DFT results

Mg$_{2}$STe in P-4m2; r2SCAN; relative energy vs. I-42d ordering 24.99 meV/atom
Ta$_{2}$Co$_{2}$AlAs in Ama2; MS1 (remark: doubtful: it includes the strain energy of another functional's geometry); relative energy vs. I-42d ordering 7.985 meV/atom